fluorinated m-HfO2(-111) (18.3 F/nm²), recoil ejection of F from the surface, recoil of the topmost F atom (1 F-Hf bond to the surface) at 50° to the outward normal, random open azimuth, 1.31 nm² supercell at 0 K by PBEsol on r2SCAN geometries (remark: not checked against measurements) → unrelaxed binding energy of F (cost of removal as a neutral atom, all atoms fixed) 7.45 eV
MoS2 monolayer after addition of O at an areal density of 11.5 per square nanometre, recoil ejection of SO2 from the surface, SO2 recoiling as a unit along the outward normal, bound to the surface by 2 S–O bonds, its S initially 3.55 Å below the uppermost atom, 1.40 nm² supercell at 0 K by PBEsol on r2SCAN geometries (remark: not checked against measurements) → E_removal (neutral SO2 to infinite separation, unrelaxed) 4.78 eV
dimerized Si(100) (2×1) carrying 3.4 I atoms/nm² on former H sites of an adlayer of one H per dimer atom, recoil ejection of I from the surface, outermost I atom with 1 I-Si bond to the surface, recoil along the outward surface normal, 1.18 nm² cell, 0 K by HSE06 on r2SCAN geometries (remark: the same calculation in r2SCAN missed its lab check on differences between elements' cohesive energies) → unrelaxed binding energy of I (cost of removal as a neutral atom, all atoms fixed) 3.05 eV
reconstructed amorphous SiO2 with free OH, plus 5.5 HF per nm², recoil ejection of HF from the surface, 1.45 nm² cell at 0 K, HF (no covalent bonds to the surface, F 2.78 Å under the highest atom) kicked as a whole along the outward normal by HSE06 on r2SCAN geometries (remark: not checked against measurements; a learned potential made the glass) → E_removal (neutral HF to infinite separation, unrelaxed) 0.56 eV